| formula | space group | method | remark | ΔHf [eV per atom] |
|---|---|---|---|---|
| YIrAl6 | P4/mmm | SevenNet-0 (machine-learned potential) | - | -0.5 |
| TiWCo6 | Fm-3m | vdW-DF2 | - | -0.2 |
| SnClI3 | P6_3mc | DFT-r2SCAN | doubtful: it includes the strain energy of another functional's geometry | -0.7 |
| NbPdNO | P4/nmm | DFT-r2SCAN | - | -0.5 |
| HfV2C2 | C2 | DFT-PBEsol | - | -0.5 |
| RbIF | I4/mmm | TM | - | -1.9 |
| Sr2IrPtSi2 | P-4m2 | mBEEF | - | -0.8 |
| Sb4TeSe3I4 | P3m1 | LDA+SOC | doubtful: it includes the strain energy of another functional's geometry | -0.4 |
| LaPd3Ni2 | P6/mmm | DFT-r2SCAN | - | -0.4 |
| In2CrO6 | I-42m | LAK | - | -1.8 |
| Fr9SbP2 | Immm | DFT-PBEsol | - | -0.1 |
| Ta4TiNbFe2 | P4/mmm | DFT-r2SCAN | - | 0.0 |
| PPbF7 | P-1 | DFT (LDA) | doubtful: it includes the strain energy of another functional's geometry | -2.7 |
| Rb2AgCuTe2 | P-6m2 | DFT-PBEsol | - | -0.6 |
| La3IrCuNiAl3 | P-62m | DFT-r2SCAN | - | -0.6 |
| ZnSnCl6 | R-3 | DFT-HSE06 | doubtful: it includes the strain energy of another functional's geometry | -1.0 |
| Sr8RuRhO12 | R-3 | MACE-MPA-0 (machine-learned potential) | - | -2.5 |
| CaLaAlSn | Amm2 | PET-MAD-S 1.6 (machine-learned potential) | - | -0.6 |
| BaPd2O3 | Cmmm | rMS-RPBEl | doubtful: it includes the strain energy of another functional's geometry | -1.0 |
| HfZr3Pb2As2 | P-6m2 | r²SCAN+rVV10+SOC | doubtful: it includes the strain energy of another functional's geometry | -0.8 |
| WInOBr4 | C2/m | DFT (LDA) | - | -1.4 |
| Na3SiTe3 | C2/m | DFT-HSE06 | - | -0.8 |
| Au5Al | Pmmn | MACE-MPA-0 (machine-learned potential) | - | -0.2 |
| V5Te2 | I4/mmm | MACE-MPA-0 (machine-learned potential) | doubtful: it includes the strain energy of another functional's geometry | -0.1 |
| YIr2Ge2 | P4/nmm | PET-OMat-S (machine-learned potential) | - | -0.8 |
| TiNbMn4 | P-3m1 | DFT-r2SCAN | doubtful: it includes the strain energy of another functional's geometry | 0.0 |
| Cd2MoWO8 | I-4 | DFT-PBEsol | - | -1.8 |
| RuRhNi2Cu8 | I4/mmm | DFT-PBEsol | - | 0.1 |
| CaCrF5 | Immm | SCAN+rVV10 | doubtful: it includes the strain energy of another functional's geometry | -3.6 |
| AlGaS2Te | Pmm2 | DFT (LDA) | doubtful: it includes the strain energy of another functional's geometry | -0.8 |
| Zn4Be3Se3Te4 | R3m | vdW-DF2 | doubtful: it includes the strain energy of another functional's geometry | -0.5 |
| CaPd3B | Pm-3m | DFT-PBEsol | - | -0.6 |